Formula & Space group & Functional & Result & observed \\
\hline
NdCuGe & P63/mmc & r²SCAN & mass per unit volume 7.44 g/cm^3; energy relative to competing phases 19 meV per atom; total DOS at the Fermi energy 0.52 per eV per atom & - \\
SrLaAgTe3 & Pnma & r²SCAN & mass per unit volume 5.92 g/cm^3; energy relative to competing phases 4 meV per atom; cohesive energy per atom 4.07 eV atom⁻¹ & - \\
hexagonal NdGeC6 & P6/mmm & r2SCAN+D4 & mass per unit volume 5.00 g/cm^3; energy relative to competing phases 69 meV per atom; total DOS at the Fermi energy 0.18 per eV per atom & - \\
CaBe3O4 & P-62c & r²SCAN & mass per unit volume 2.80 g/cm^3; energy relative to competing phases 78 meV per atom; cohesive energy per atom 6.07 eV atom⁻¹ & - \\
CuSb & P63/mmc & r²SCAN & mass per unit volume 7.99 g/cm^3; energy relative to competing phases 40 meV per atom; cohesive energy per atom 3.18 eV atom⁻¹; total DOS at the Fermi energy 0.44 per eV per atom & - \\
TiNi2Cu & I4/mmm & r²SCAN & mass per unit volume 8.07 g/cm^3; energy relative to competing phases 9 meV per atom; cohesive energy per atom 4.81 eV atom⁻¹; total DOS at the Fermi energy 0.43 per eV per atom & - \\
half-Heusler PtMgSb & - & r²SCAN & mass per unit volume 9.09 g/cm^3; energy relative to competing phases -101 meV per atom; cohesive energy per atom 4.10 eV atom⁻¹; total DOS at the Fermi energy 0.40 per eV per atom & - \\
tetragonal TcBa4O6 & I4/mmm & r²SCAN & mass per unit volume 6.34 g/cm^3; energy relative to competing phases 2 meV per atom; cohesive energy per atom 5.50 eV atom⁻¹ & - \\
V2O5 & Pnma & r²SCAN & mass per unit volume 3.51 g/cm^3; cohesive energy per atom 5.80 eV atom⁻¹ & V2O5 (Pmmn): density 3.357 g/cm³, cohesive energy 5.56 eV per atom \\
cubic PdSr4Se3 & Pm-3m & r2SCAN+rVV10 & mass per unit volume 4.77 g/cm^3; energy relative to competing phases 80 meV per atom; cohesive energy per atom 4.40 eV atom⁻¹ & - \\
tetragonal Sc2SiAs & I41/amd & r²SCAN & mass per unit volume 4.11 g/cm^3; energy relative to competing phases 44 meV per atom; cohesive energy per atom 5.09 eV atom⁻¹; total DOS at the Fermi energy 0.44 per eV per atom & - \\
tetragonal Tl7Pd17 & P4/mmm & r²SCAN & mass per unit volume 13.26 g/cm^3; energy relative to competing phases 45 meV per atom; cohesive energy per atom 3.72 eV atom⁻¹; total DOS at the Fermi energy 0.40 per eV per atom & - \\